clean Ge(001)-2x1, neutral Se atom on Ge's site, 1.28 nm² supercell; r²SCAN+rVV10 (remark: this method missed its lab check; includes a rearrangement of the surface; may include the trapping of the dopant's carrier; the dopant has lost some of that site's bonds); segregation energy from the ninth atomic layer to the fourth atomic layer (under a dimer row) (negative if favourable): -1.28 eV